Computed values

formula; symmetry; system; theory; remark; net magnetic moment of the simulation cell (spin only) [μ_B]; largest on-site spin moment [μ_B]
trigonal CdZnO2; P3m1; neutral V_Cd defect (site 3 of 3), 36 atoms per supercell; PW91; doubtful: the moment doesn't fit the electron count, so bands are partly filled on this k-mesh; 1.746; 0.330
Ge3Sn3N8; C2; neutral N vacancy (site 2 of 4), 28-atom cell; GGA-PBEsol; doubtful; 0.435; 0.048
monoclinic RbNaH2O2; Pm; neutral V_H defect (site 2 of 2), 48 atoms per supercell; GGA-PBE; -; 1; 0.703
3C-SiC; F-43m; neutral C_i defect, 54 atoms per supercell; PBE+D3(BJ); doubtful: the moment doesn't fit the electron count, so bands are partly filled on this k-mesh; 0.963; 0.165
monoclinic CaNi2O4; C2/c; neutral V_Ca defect, 28 atoms per supercell; GGA-PBEsol; -; 5.957; 0.732
rhombohedral Al2O3; R-3; neutral V_Al defect (site 1 of 3), 70 atoms per supercell; DFT-LDA; -; 3; 0.333
B3 AlP; -; Se_P defect, 1 in every 16 substituted; GGA-PBE; doubtful; 0.107; 0.002
GaAl3N2P2; Pm; Ge substituting for P (next to 2 Al and 2 Ga), 1 in 8; GGA-PBE; doubtful; 0.331; 0.065
Zn2SiO4 phase II; -; Sb_Si defect, 1 in every 4 substituted; PW91; doubtful: the cell isn't fully relaxed; 0.926; 0.190
cubic Ba2MgReO6; Fm-3m; neutral V_O defect, 30 atoms per supercell; WC; -; 4.535; 1.541
triclinic Bi2Sb2STe5; P-1; neutral S_Sb defect, 30 atoms per supercell; r2SCANh; -; 0.998; 0.126
Na4SiO4; P-1; neutral Na vacancy (site 1 of 4), 36-atom cell; GGA-PBEsol; -; 1; 0.117
rhombohedral TlBiSe2; R-3m; Co_Tl defect, (0001) biaxial strain ε_∥ = +2% (ordered-cell indexing), 1 of 7 sublattice sites; HSE06 hybrid DFT; -; 2; 2.545
monoclinic TiSiC2; Cm; N_C defect (site 3 of 10), 1 in every 20 substituted; r2SCAN meta-GGA; doubtful; 0.439; 0.069
trigonal CdZn2Se3; P3m1; Cu_Cd defect (site 2 of 2), 1 in every 6 substituted; GGA-PBE; doubtful: the moment doesn't fit the electron count, so bands are partly filled on this k-mesh; 0.544; 0.166
Al3P2As; P1; neutral P vacancy (site 4 of 4), 24-atom cell; WC; doubtful; 0.264; 0.017
monoclinic GaAl4As3Sb2; Cm; Sn_Sb defect (site 1 of 2), 1 in every 6 substituted; SCAN; doubtful; 0.428; 0.096
tetragonal gamma-LiAlO2; -; neutral V_Al defect, 32 atoms per supercell; BLYP; -; 3; 0.611
trigonal GaAl2P2As; P3m1; neutral Cu_i defect, 24 atoms per supercell; DFT-LDA; doubtful; 0.000; 0.000
sinoite (Si2N2O); -; neutral V_Si defect, 30 atoms per supercell; GGA-PBEsol; -; 4.001; 0.613
trigonal Ge3BrI5; P3m1; neutral V_Ge defect (site 3 of 3), 36 atoms per supercell; DFT-LDA; doubtful: the moment doesn't fit the electron count, so bands are partly filled on this k-mesh; 1.083; 0.130
hexagonal WMoO4; P-6m2; Sb_W defect, 1 in every 4 substituted; DFT-LDA; doubtful; 0.013; 0.001
monoclinic Ga3AlO6; Cm; neutral V_Ga defect (site 1 of 3), 30 atoms per supercell; GGA-PBEsol; -; 3; 0.414
monoclinic HfO2; -; N_O defect (4-fold site), with 12.5% nitrogen; GGA-PBE; -; 1; 0.566